Simulation summary

Task: estimate the HSE12s result for Ti3Pd5 [P4/mmm] (+0.8% isotropic strain within the (110) plane) (remark: doubtful: the k-mesh, or the interpolation on it, may be too coarse).
Answer: density of states within about 0.2 eV of the Fermi level 0.440 states/eV per atom

Q: What does WC give for Pd5Pb [C2/m]?
A: The density of states within about 0.2 eV of the Fermi level is 0.698 states/eV per atom.

Task: estimate the HSE06 result for SrScAl2 [Amm2].
Answer: density of states within about 0.2 eV of the Fermi level 0.340 states/eV per atom, mean Fermi velocity 4.641 10⁵ m/s, shear modulus (Hill average) 32.35 GPa, Young's modulus (Hill average) 77.33 GPa, Poisson's ratio (Hill average) 0.195 and longitudinal speed of sound in a polycrystal 5.301 km/s

Q: What does optB86b-vdW give for ordered Zr0.5Hf1.5Ta [P4/mmm]?
A: The density of states within about 0.2 eV of the Fermi level is 1.741 states/eV per atom.